| crystal | symmetry | case | theory | remark | result |
|---|---|---|---|---|---|
| CsAlTe2 | No. 15 | (100)-oriented surface, 11.1 Å thick layer | sX-LDA | - | ionization energy 4.9 eV |
| ZrSe2 | No. 186 | - | HSE06+D3 | - | effective mass of electrons 0.56 m_e |
| Th2Al2C3 | Pnnm | Ba substituting for Th, 1 in 8 | DFT (r2SCAN) | - | density of electronic states g(E) within roughly 0.4 eV on either side of the Fermi level 0.275 states/eV per atom |
| Li7TaO6 | No. 146 | In at the Li position (site 1 of 3), 1/14 substitution | hybrid DFT (HSE06) | - | calculated E_LUMO − E_HOMO 2.953 eV |
| ordered Si0.5Ge0.25Sn0.25 | No. 44 | - | DFT (LDA) | - | density of electronic states g(E) within roughly 0.4 eV on either side of the Fermi level 0.085 states/eV per atom |
| Sn4S3Se2Te3 | No. 156 | neutral S antisite on the Sn site (site 1 of 4), 36-atom cell, μi = μi(pure element) | rVV10 | - | ΔEf 0.9 eV |
| GeHfO3 | R3m | (11-20) surface, 8.6 Å film | r2SCAN+D3(BJ) | - | ionization energy 6.1 eV |
| Zr2VN3 | No. 71 | (010)-oriented surface, 4.5 Å thick layer | DFT (r2SCAN) | - | density of electronic states g(E) within roughly 0.2 eV on either side of the Fermi level 0.439 states/eV per atom; spin polarization ratio near the Fermi energy 3.53 %; maximum local spin moment 1.559 μB |
| SrLaAgIn | - | (110) film, about 8 Å thick | DFT-PBEsol | - | workfunction 3.2 eV |
| FrNaH2 | No. 129 | neutral H monovacancy (4-fold site), 32 atoms per supercell | DFT (r2SCAN) | - | cell spin magnetic moment 1 μB; maximum local spin moment 0.016 μB |
| RhAl4Ge | No. 141 | (110)-oriented surface, 8.4 Å thick layer | DFT (r2SCAN) | - | specific surface energy 1.3 J m-2 |
| Ag2ZnAsS4 | I-4 | - | hybrid DFT (HSE06) | doubtful: it includes the strain energy of another functional's geometry | formation energy per atom -0.2 eV/atom |
| ZrIrIn5 | No. 123 | neutral Ir monovacancy, 28-atom cell, μi = μi(pure element) | DFT-PBEsol | - | ΔEf 1.0 eV |
| MnRhNiAl | F-43m | - | DFT-PBEsol | - | cell length a 5.862 Å; theoretical density 8.028 g/cm^3; average nearest-neighbor distance 2.538 Å; smallest interatomic separation 2.538 Å |
| SnAu2F8 | - | two-dimensional structure | DFT-PBEsol | - | ionization energy 8.8 eV |
| half-Heusler VRuSb | - | (110)-oriented surface, 8.4 Å thick layer | MVS | doubtful: the gap is so narrow that the bands may be crossed or inverted | calculated direct gap Eg,dir 0.323 eV |
| Al2TeSe4 | No. 87 | - | DFT (r2SCAN) | - | V/N 27 Å^3/atom |
| Mo2AsS2 | No. 11 | (010)-oriented surface, 9.5 Å thick layer | hybrid DFT (HSE06) | doubtful: it includes the strain energy of another functional's geometry | specific surface energy 1.2 J m-2 |
| Si8C2Sn5Ge | No. 38 | - | DFT-PBEsol | doubtful: the cell and its end members may not have kept one structure | mixing energy relative to Si4CGe3 and Si4CSn3 in the Pmm2 structure 27.92 meV/atom |
| Mn3SnGe2 | P6/mmm | Cd substituting for Sn, 1 in 6 | PET-OMat-S (machine-learned potential) | - | substitutional energy 0.9 eV |
| ZrTiCu | No. 129 | - | TM | - | density of electronic states g(E) within roughly 0.2 eV on either side of the Fermi level 0.679 states/eV per atom |
| Co3Ga4 | No. 166 | (0001)-oriented surface, 12.8 Å thick layer | DFT (LDA) | - | density of electronic states g(E) within roughly 0.2 eV on either side of the Fermi level 0.657 states/eV per atom |
| B5N3P2 | No. 160 | neutral P antisite on the B site (site 3 of 5), 40-atom cell, μi = μi(pure element) | DFT-PBEsol | - | ΔEf 5.0 eV |
| La2Au3Ga5 | No. 115 | neutral Ga monovacancy (site 2 of 4), 30 atoms per supercell | r2SCAN+D3(BJ) | - | density of electronic states g(E) within roughly 0.4 eV on either side of the Fermi level 0.453 states/eV per atom |
| NbWGe2Si2 | No. 12 | (100)-oriented surface, 4.1 Å thick layer | DFT-PBEsol | - | density of electronic states g(E) within roughly 0.2 eV on either side of the Fermi level 0.874 states/eV per atom |
| RhSb3Se3S5 | No. 8 | - | rMS-RPBEl | doubtful: it includes the strain energy of another functional's geometry | mixing energy relative to RhSb3S8 and RhSb3Se8 in the R-3m structure 2.662 meV/atom |
| CsRbTeSe | No. 156 | neutral Te self-interstitial, 36 atoms per supercell | DFT (r2SCAN) | - | calculated widest band gap in the vicinity of the Fermi level 0.882 eV; calculated E_LUMO − E_HOMO 0.882 eV |
| A15 Ta3Au | No. 223 | - | DFT (LDA) | - | density of electronic states g(E) within roughly 0.4 eV on either side of the Fermi level 1.123 states/eV per atom |
| BaMgF4 | No. 36 | (010)-oriented surface, 14.6 Å thick layer | BEEF-vdW | - | electron affinity (EA) 1.8 eV |
| Ta2VO6 | No. 162 | (11-20)-oriented surface, 10.3 Å thick layer | DFT (r2SCAN) | - | electron affinity (EA) 4.1 eV |
| Pt2PTe3 | No. 164 | - | r2SCAN+D3(BJ)-ATM | - | formation energy per atom -0.3 eV/atom |
| ScRu2CoGa4 | R-3m | (11-20) surface, 4.2 Å film | DFT-PBEsol | - | density of electronic states g(E) within roughly 0.2 eV on either side of the Fermi level 0.790 states/eV per atom; spin polarization ratio near the Fermi energy -40.21 %; maximum local spin moment 0.860 μB |